bulk Janus 2H-MoSSe, 2D form, 3-layer-thick film by HSE06@PBE (remark: doubtful) -> VBM depth below vacuum 6.02 eV
ZrGe2O6 (space group P-31m), (10-10) surface, 12.7 Å film by HSEsol -> VBM depth below vacuum 8.30 eV
NbK3O2S2 (space group #42), (110) face, 10.3 Å thick layer by DFT-HSE06 -> VBM depth below vacuum 6.02 eV
CsAgS3 (space group C2/c), (110) surface, 10.3 Å film by DFT-PBEsol (remark: doubtful: a label or description may not fit the structure that was computed) -> VBM depth below vacuum 4.85 eV
AgRbC2 (space group #123), (110) face, 18.9 Å thick layer by DFT-HSE06 -> VBM depth below vacuum 5.68 eV
ordered Hg0.5Zn0.5Te (space group #31), (100) face, 6.6 Å thick layer by DFT-r2SCAN -> VBM depth below vacuum 5.30 eV
gallium orthotantalate (space group #12), (110) face, 7.2 Å thick layer by DFT-r2SCAN -> VBM depth below vacuum 7.39 eV
BiAgF4 (space group #123), (101) face, 6.5 Å thick layer by DFT-HSE06 -> VBM depth below vacuum 7.70 eV
KP (space group P212121), (100) surface, 6.0 Å film by DFT-PBEsol -> VBM depth below vacuum 2.70 eV
AsSe2 (space group #12), 2D form, 1 monolayer by HSE06+D3 -> VBM depth below vacuum 5.35 eV
Al2GaSb3 (space group #9), (010) face, 6.5 Å thick layer by r2SCAN+D4 -> VBM depth below vacuum 5.08 eV
B2 potassium fluoride, (110) face, 6.7 Å thick layer by DFT-PBEsol -> VBM depth below vacuum 5.46 eV; vs lab value: KF (Fm-3m): ionisation energy 10.44 eV (photoelectric threshold)
Cd4ZnS5, (010) film, about 10 Å thick ({110} on the underlying cubic axes), with O for the outermost S by TASK -> VBM depth below vacuum 5.32 eV
Ag3CsSe2 (space group #12), (100) face, 15.2 Å thick layer by DFT-r2SCAN -> VBM depth below vacuum 3.91 eV
YHSe2 (space group #11), 2D form, 2-layer-thick film by N12-SX -> VBM depth below vacuum 6.45 eV
ordered TlCl0.6Br0.4 (space group #12), (010) face, 4.4 Å thick layer by DFT-HSE06 -> VBM depth below vacuum 6.11 eV
Al2InSb3 (space group #9), (010) face, 20.0 Å thick layer by DFT-HSE06 -> VBM depth below vacuum 5.09 eV
Pt3TeS2Se3, 2D form by DFT-r2SCAN (remark: doubtful) -> VBM depth below vacuum 5.65 eV
Na3Ca2TaO6 (space group Fddd), (001) surface, 4.9 Å film by r2SCAN+rVV10 -> VBM depth below vacuum 3.64 eV
ordered SnS1.5Se0.5 (space group #2), 2D form, 2-layer-thick film by r2SCAN+D3(BJ) -> VBM depth below vacuum 6.77 eV
zinc perrhenate (space group #164), 2D form, 1 monolayer by TASK -> VBM depth below vacuum 9.33 eV
Rb2PdBr4Cl2 (space group I4/mmm), (101) surface, 11.8 Å film by DFT-HSE06 -> VBM depth below vacuum 6.90 eV
ordered Mg0.5Zn0.5O (space group #33), (100) face, 5.7 Å thick layer by DFT-HSE06 -> VBM depth below vacuum 6.69 eV
Bi2CaO4 (space group #12), (001) face, 18.3 Å thick layer by DFT-PBEsol -> VBM depth below vacuum 5.63 eV